lone Cu atom on unsupported monolayer 1H-MoS2 with one S vacancy on the upper face, under 6% in-plane biaxial tension, adsorbed from above / r²SCAN+rVV10 / q_Bader(Cu): 0.03 e / Hirshfeld moment on Cu: 0.10 Bohr magnetons / total magnetization: 1 Bohr magnetons / nearest-neighbor Cu–Mo distance: 2.60 Å
Si(100) (2×1) reconstructed surface with every dimer atom capped by one H, reaction Si-H* + Ru(PhEt)(Et-chd) → Si-Ru(Et-chd)(PhEt·H)* (Ru(PhEt)(Et-chd) = (1-ethyl-1,4-cyclohexadiene)(ethylbenzene)ruthenium), 1.18 nm² supercell / optB88-vdW//r²SCAN+rVV10 (remark: r2SCAN+rVV10 missed its lab check on barriers; a higher saddle may lie on the way; a lower path may exist; crowded by its periodic images) / transition-state energy relative to the adsorbed state: 1.15 eV / E_TS relative to the separated reactants: 0.28 eV
pristine Cu(111), reaction HfCp2Cl2 → C10H9Cl2Hf* + H* (by C-H scission; HfCp2Cl2 = dichlorobis(cyclopentadienyl)hafnium), 0.88 nm² supercell, gas pressure 10 Pa / transition-state theory on optB88-vdW//r²SCAN+rVV10 (remark: r2SCAN+rVV10 missed its lab check on sticking probabilities; assumes that the H is carried off) / log10(net TOF / s⁻¹) at 150 °C, without competing reactions: -8.1 / log10(net TOF / s⁻¹) at 250 °C, without competing reactions: -6.8 / log10(net TOF / s⁻¹) at 350 °C, without competing reactions: -5.9 / log10(net TOF / s⁻¹) at 450 °C, without competing reactions: -5.2
interstitial hydrogen close to the interface of nitridated SiO2 on the polar faces of 4H-SiC, 1.0 Å into the amorphous SiO2 from interface 2, the C face, (000-1), of 4H-SiC against nitrided SiO2, bonded to 1 O at charge +1, bonded to 1 O at charge -1 / HSE06 (remark: one site in one model; the H stays a proton, with its electrons on the stack's own atoms) / net spin magnetic moment in charge state -1: 0.00 Bohr magnetons / nearest-neighbor distance of the H atom, to O, charge state -1: 1.031 Å / intrinsic atomic orbital charge, H atom, q = -1: 0.35 e
a 5-layer stack of MoS2 in AbA BcB AbA BcB CaC stacking, sites lettered from the bottom, anions in capitals / LDA (remark: not checked against measurements) / site-averaged electrostatic potential difference φ_2 − φ_1 (layers indexed bottom to top): -66.5 mV / site-averaged electrostatic potential difference φ_3 − φ_2 (layers indexed bottom to top): 78.3 mV / site-averaged electrostatic potential difference φ_4 − φ_3 (layers indexed bottom to top): -80.8 mV / site-averaged electrostatic potential difference φ_5 − φ_4 (layers indexed bottom to top): -96.4 mV
clean NiAl(110), C atom (bonded to 3 H and N; one of 2 alike) of intact adsorbed SiH3(NMe2), adsorbate coverage of 1.08 per nm² / r²SCAN+rVV10 / shortest C-H bond distance: 1.09 Å / longest C–H bond length: 1.10 Å / d(C–N): 1.48 Å / height above the topmost non-hydrogen atom of the adsorbate-free surface: 3.0 Å
wurtzite AlN with Zn on 16.7% of the cation sites and Zr on 16.7% of the cation sites, (0001) film at -1% biaxial strain, one quasi-random Al32Zn8Zr8N48 cell / LDA (remark: not checked against measurements) / a-axis lattice constant: 3.168 Å / cell length c: 5.060 Å
hexagonal carborundum (SiC) (P63mc, No. 186), Se substituting for Si at the (0001) single Shockley-type stacking fault, (4,2) in Zhdanov notation,, 6H stacking, Zhdanov indices ordered towards the Si face, total charge 0 e / HSE06 on r²SCAN geometries (remark: not checked against measurements; a lower structure may be missing) / segregation energy at the site closest to the fault plane (negative = bound): 0.110 eV / E_seg at the most stable site near the fault, negative for binding: 0.012 eV